DFT results

At the PET-OMat-S (machine-learned potential) level, a (001)-oriented surface of rock-salt zirconium mononitride (space group Fm-3m) (6.8 Å film) shows a surface formation energy of 1.15 J/m2.

At the PBEsol level, a neutral Ti antisite on the Mo site in TiMoN2 (space group P63/mmc) (32-atom cell) shows a mean outward displacement of first-shell atoms from the defect site of -0.010 Å and a maximum atomic displacement in the host lattice of 0.017 Å.

At the rev-vdW-DF2 level, a free-standing 2D crystal of cobalt(II) chloride (space group P-3m1) (2 layers) shows a CBM depth below vacuum of 6.28 eV.

According to PET-MAD-S 1.6 (machine-learned potential), a (010)-oriented surface of ZrTiNb2N4 (space group C2/m) (7.8 Å film) has a surface formation energy of 2.65 J/m2.